First-principles data

| crystal | case | theory | remark | soft-mode share of the ionic permittivity along a |
|---|---|---|---|---|
| 8-formula-unit perovskite SrTiO3 cell containing 2 In in place of Ti and 1 vacant O site | zero-stress geometry in P1, lowest-energy atomic arrangement found, axes chosen so that apc ≤ bpc ≤ cpc | DFT (LDA) | the same calculation in r2SCAN+rVV10 missed its lab check; the cell is polar, so this may be a frozen ferroelectric's response; omits the quantum motion that keeps real SrTiO3 non-polar | 0.11 |